First-principles data

[PBE0] Ga2AgCuSe4 in I-4: volume = 23.5 Å³/atom
[r2SCAN meta-GGA] FeLaCN in P4/nmm: volume = 12.2 Å³/atom
[r2SCAN meta-GGA] ZrHfSc6O12 in Pm: volume = 11.0 Å³/atom
[B1WC] SnMg2Cs4Si in Amm2: volume = 43.0 Å³/atom
[PET-OMat-S (machine-learned potential)] AuMnAg14 in P-1: volume = 17.7 Å³/atom
[r2SCAN meta-GGA] SnAu2BaS4 in I222: volume = 26.8 Å³/atom
[PET-OMat-S (machine-learned potential)] Ge2SbTe4 in C2/m: volume = 31.6 Å³/atom
[SevenNet-0 (machine-learned potential)] KCrSeTe in R3m: volume = 26.7 Å³/atom
[r2SCAN meta-GGA] NbDyO4 in C2/c: volume = 12.4 Å³/atom
[DFT-LDA] BiSc2Te in R-3m: volume = 24.6 Å³/atom
[GGA-PBEsol] Zn2Pd2Ca in I4/mmm: volume = 18.1 Å³/atom
[GGA-PBEsol] CuAlSeS in Cc: volume = 19.6 Å³/atom
[r2SCAN meta-GGA] GaNiLu2 in P4/mmm: volume = 19.3 Å³/atom
[HSE06 hybrid DFT] AuZnRbTe2 in Cmme: volume = 34.4 Å³/atom
[r2SCAN meta-GGA] VSb3Rh12 in Im-3m: volume = 14.7 Å³/atom
[PET-OMat-S (machine-learned potential)] Co2VSi3 in R3m: volume = 13.1 Å³/atom
[GGA-PBEsol] CaTiSeO6 in P312: volume = 12.0 Å³/atom
[PBEsol+D3] AsSeCl in C2/m: volume = 23.7 Å³/atom
[PET-OMat-S (machine-learned potential)] Cu2BaSi in Pmmn: volume = 21.5 Å³/atom
[HSE06 hybrid DFT] AlGa2P3 in Cc: volume = 20.5 Å³/atom
[DFT-LDA] HfSrO3 in P4/mbm: volume = 13.2 Å³/atom
[r²SCAN+rVV10] Ge8S3Se3Te2 in Cm: volume = 24.3 Å³/atom
[r²SCAN+rVV10] Ga2Mg2S5 in P-3m1: volume = 19.8 Å³/atom
[GGA-PBEsol] In5Cl3I2 in C2/m (remark: doubtful: it relaxed to a cell whose proportions differ from the given one's by over 8%): volume = 33.2 Å³/atom